DFT results

Q: What does r²SCAN+U give for the Y₃Fe₅O₁₂ garnet (100) surface?
A: The surface energy γ is 1.34 J m-2.

Q: What does the study of a defect in DD-RSH-CAM (on r²SCAN+rVV10's structures) give for the point defect Cuᵢ in ordered GeSe₀.₅S₀.₅ (P2₁/m, no. 11)?
A: The DD-RSH-CAM donor ionization energy is 0.68 eV, the DD-RSH-CAM acceptor transition level of the defect relative to the valence band maximum is 0.93 eV and the depth of the deepest CTL from the closest band edge (DD-RSH-CAM functional) is 0.68 eV.

Q: What does r²SCANh give for GaTi₈Nb₈Sb₇O₄₈ (P1, no. 1)?
A: The heat of formation is -2.65 eV atom⁻¹.

Q: What does DFT-r2SCAN give for Y₃BiSe₂ (C2/m, no. 12)?
A: The computed bandgap is 0.00 eV.